At the HSE12 level, the (010) face of yttrium zirconate (Y2Zr2O7) (space group C2/m) (9.4-Å-thick slab) shows a calculated minimum direct energy gap of 5.668 eV.

At the hybrid DFT (HSE06) level, the (001) face of Ca2WO5 (space group C2) (10.7-Å-thick slab) shows a calculated minimum direct energy gap of 5.284 eV.

According to vdW-DF3-opt2, V(Na)⁰ in NaAgO (space group Cmme) (24-atom simulation cell, with respect to the elemental phases) has a ΔE_f of 2.6 eV.

At the DFT (PBEsol) level, Co substituting for Cu in Cu2Al2SSe3 (space group C2) (8.33% Co) shows a net spin magnetisation per cell of 2 μ_B and a maximum site-projected spin moment of 1.606 μ_B.

According to r2SCAN+rVV10, the (10-10) face of Y2MnGa3 (space group P63/mmc) (4.8-Å-thick slab) (remark: doubtful) has an average DOS within approximately ±0.2 eV of the Fermi level of 0.427 states/eV per atom.

At the hybrid DFT (HSE06) level, the (11-20) face of Cd2Zn3S2Te3 (space group R3m) (4.2-Å-thick slab) shows a γ_surf of 0.2 J m⁻².

According to DFT (PBEsol), TiWO5 (space group Pmm2) has an average DOS within approximately ±0.4 eV of the Fermi level of 0.119 states/eV per atom.

At the hybrid DFT (HSE06) level, the (10-10) face of W2Co3Ni3 (space group R32) (5.8-Å-thick slab) (remark: doubtful: it includes the strain energy of another functional's geometry) shows a γ_surf of 1.3 J m⁻².

At the HSE06+D3(BJ) level, Fe substituting for Si in CdI2-type SiS2 (space group P-3m1) (1 in 9) (remark: doubtful) shows a calculated maximum gap around the Fermi energy of 1.425 eV.

According to DFT (PBEsol), Ni(Cr) in EuCr2As2 (space group Immm) (1-in-16 replacement) has a unit-cell parameter a of 3.853 Å, a lattice constant b of 3.855 Å, a c-axis length of 11.92 Å, an average bond length at the dopant site (8 nearest neighbors) of 2.565 Å and a lattice volume change on a per-atom basis of -0.500 %.

At the DD-RSH-CAM level, Se(S) (site 2 of 2) in ScBi3S6 (space group R-3) (1-in-24 replacement) shows a calculated maximum gap around the Fermi energy of 2.601 eV and a calculated gap between the highest occupied and lowest unoccupied levels of 2.601 eV.

At the HSE03 level, the (010) face of Ti3Ir (space group Immm) (8.8-Å-thick slab) shows an average DOS within approximately ±0.2 eV of the Fermi level of 0.904 states/eV per atom.